{"formula": "bare, unpassivated NiSi(010) (space group No. 62, Pnma setting, b shortest)", "case": "surface Ni atom (bonded to H and 4 Si, and to Si of the adsorbate; 0.2 Å above the adsorbate-free surface's top heavy atom) beside intact adsorbed SiH4, at a coverage of 0.89/nm²", "xc": "RPBE ΔSCF on r2SCAN+rVV10 geometries", "remark": "its lab check passed, but had no case like this; the thin slab distorts; the surface is metastable, as it has a lower form; at best metastable, as a reacted form is lower", "core-level Ni 2p3/2 binding-energy shift (relative to the substrate's own line) [eV]": -0.32}